formula & system & method & remark & result \\
\hline
free-standing (001) slab of nonpolar orthorhombic (Pbcn) HfO2 with 2 cation layers & indexed on a 4.9 × 5.7 × 5.2 Å cell, bare & PBEsol on r2SCAN+rVV10 geometries & not checked against measurements; the film left that phase as it relaxed, and what it became depends on the search & slab energy in excess of the bulk crystal divided by the total area of both surfaces 1.362 J/m2; energy above the bulk monoclinic (P21/c) polymorph 1322.1 meV per cation; absolute electrostatic potential energy difference between the vacuum regions on either side of the slab 0.00 eV \\
slab model of the orthorhombic Pca21 ZrO2 (101) surface (free-standing, 8 cation layers) & polar axis c, with 3 × (O replaced by NH) on each face per 37 Å² cell, faces named by its polarization as cut & LDA on r2SCAN+rVV10 geometries & not checked against measurements; the film left that phase as it relaxed, and what it became depends on the search & surface excess energy per unit area, averaged over the top and bottom surfaces and referenced to the crystal and free NH3 and H2O at 0 K 2.992 J/m2; E_rel w.r.t. bulk monoclinic P21/c, NH3(g) and H2O(g) at 0 K 905.7 meV per cation; energy per O-to-NH exchange on the clean film by reaction with NH3 and loss of H2O (products minus reactants) 0.748 eV \\
a free-standing (001) film of 6 cation layers cut from tetragonal (P42/nmc) Hf0.5Zr0.5O2 & indexed on a 3.6 × 3.6 × 5.2 Å cell, Hf and Zr in alternate planes, with 3 H2O taken up on each face per 26 Å² cell & LDA on r2SCAN+rVV10 geometries & not checked against measurements; the film left that phase as it relaxed, and what it became depends on the search & slab energy in excess of the bulk crystal and free H2O at 0 K, divided by the total area of both surfaces -1.119 J/m2; relative energy (references: bulk monoclinic P21/c and free H2O, 0 K) -213.8 meV per cation \\